DFT (LDA) run on CdSnGeZnO₄ (Pm) finished: formation energy = -1.31 eV per atom